First-principles data

When the band of the Si-O stretch of OH bonded to Si (the 2nd highest in wavenumber of 3 such; one mode per cell) at the reacting site after the step (O)2Hf(NEtMe)2* + H2O → (O)2Hf(NEtMe)(OH)* + HNEtMe (earlier: Hf(NEtMe)4 binds at O-H and loses NEtMe as HNEtMe, then the grafted group loses NEtMe as HNEtMe to another O-H) on a-SiO₂ surface at a coverage of 4.1 OH/nm² (1.5 nm² cell) is calculated with rev-vdW-DF2 (remark: such values missed their lab check in r2SCAN+rVV10; one small patch, and a learned potential made the glass; the product may have lower forms), the harmonic vibrational wavenumber ν̃ is 990 cm⁻¹.

We ran DFT (r2SCAN) on a defect pair of C substituting for O and an O vacancy defect in monoclinic HfO₂ [P2₁/c] (on the O site with 4 Hf neighbours at a mean 2.20 Å and the O site with 3 Hf neighbours at a mean 2.08 Å, net spin 0 μB at charge +2 and 1 μB at charge +1, in a metastable form at charge +1) (remark: it has rearranged away from the named sites; one charge is never the lowest (negative U); one vibration describes it poorly; from an extrapolated curve; such barriers missed their lab check, and real ones can be far lower) and found that its Eb,n (classical, CC diagram, q = +2 before capture) is 0.01 eV and its Marcus barrier for electron capture in charge state +2 is 0.01 eV.

When the reaction AlH₃(N(CH₃)₃)* → AlH₃* + N(CH₃)₃* on Mo(110) precovered with 5.3 Br per nm² (1.12 nm² cell) is calculated with RPBE//rev-vdW-DF2 (remark: the layer rearranges into a higher form than its reference, and a lower one may exist; only an estimate, as no saddle converged), the transition-state level on the energy profile, with the gas-phase reactant as zero is -0.25 eV.